Calculated properties

At the r²SCAN level, MgIr2Zn (space group C2/m) shows a C44 of 118 GPa, a C55 of 82.3 GPa, a C66 of 52.9 GPa, a C15 of 23.0 GPa, a C25 of 42.8 GPa and a C35 of -42.4 GPa.

According to r2SCAN+rVV10, orthorhombic Ag5YTe4 (space group Immm) has an electron occupation of the 4d subshell per silver atom of 9.9, a band center ε_4d − E_VBM of occupied Ag states of -4.62 eV, an electron occupation of the 4d subshell per yttrium atom of 1.8, an electron occupation of the 5s subshell per tellurium atom of 1.8, a band center ε_5s − E_VBM of occupied Te states of -11.85 eV and an electron occupation of the 5p subshell per tellurium atom of 4.8.

At the r²SCAN level, tetragonal Ag2Pd9Sb (space group P4/mmm) shows an interband contribution to ε2 at 0.5 eV of 176, an interband contribution to ε2 at 0.75 eV of 80, an interband contribution to ε2 at 1 eV of 48, an interband contribution to ε2 at 1.25 eV of 32, an interband contribution to ε2 at 1.5 eV of 27 and an interband contribution to ε2 at 2 eV of 18.

At the r²SCAN level, triclinic Al2Ga2Au5 (space group P-1) shows a nearest-neighbour Au–Al distance of 2.61 Å and a nearest-neighbour Au–Ga distance of 2.61 Å.